Formula  System  Theory  Remark  Δ_rE for separately adsorbed species [eV]
the reaction Rh(hfac)(CO)2* + O* → Rh(hfac)(CO)* + CO2* on Rh(100)  hfac: hexafluoroacetylacetonate  optB88-vdW//rev-vdW-DF2  this method puts whole depositions too far uphill  0.64
CF_ads → C_ads + F_ads on Ru(0001) (N precoverage = 5.9 nm⁻²)  1.02 nm² cell  RPBE//rev-vdW-DF2  not checked against measurements  0.59
CCH2CHCC* + O* -> CCHCHCC* + OH* on Ir (100)  -  optB88-vdW//rev-vdW-DF2  not checked against measurements  -0.10
the reaction CH2C(C)CH* → CH2CC* + CH* on Al/Ru-terminated RuAl(110)  -  rev-vdW-DF2  not checked against measurements  -0.52